DFT results

r2SCAN + spin-orbit coupling predicts that holes in Ge4Te3S (P2/c) (remark: The undoped crystal's own electrons and holes change the coefficient by 10 μV/K or more up to 10¹⁸ per cm³ at 600 K and up to 10¹⁹ at 900 K, and the second set's often at heavier doping and lower temperature too. Those values hang on the gap, and on giving electrons and holes the same relaxation time. r2SCAN usually makes a gap too narrow. HSE06 gives these bands a gap of 0.65 eV) has a (PF/τ)_max (300 K, abs(S) ≥ 100 μV/K) of 23 ×10¹⁰ W/(m K² s). HSE06 + spin-orbit coupling predicts that conduction electrons in high-pressure clinoenstatite (magnesium metasilicate) (C2/c) has a maximum PF/τ at 300 K of 2.7 ×10¹⁰ W/(m K² s), a maximum PF/τ at 600 K of 7.5 ×10¹⁰ W/(m K² s) and a maximum PF/τ at 900 K of 14 ×10¹⁰ W/(m K² s). r2SCAN + spin-orbit coupling predicts that electrons in CaZrN2 (R-3m) (remark: The undoped crystal's own electrons and holes change the coefficient by 10 μV/K or more up to 10¹⁸ per cm³ at 900 K, and the second set's often at heavier doping and lower temperature too. Those values hang on the gap, and on giving electrons and holes the same relaxation time. r2SCAN usually makes a gap too narrow. HSE06 gives these bands a gap of 1.38 eV) has a maximum PF/τ at 300 K of 10 ×10¹⁰ W/(m K² s), a maximum PF/τ at 600 K of 28 ×10¹⁰ W/(m K² s) and a maximum PF/τ at 900 K of 50 ×10¹⁰ W/(m K² s). HSE06 + spin-orbit coupling gives conduction electrons in MgCdSi2As4 (I-4) a (PF/τ)_max (300 K, abs(S) ≥ 100 μV/K) of 3.2 ×10¹⁰ W/(m K² s) and a (PF/τ)_max (600 K, abs(S) ≥ 100 μV/K) of 39 ×10¹⁰ W/(m K² s).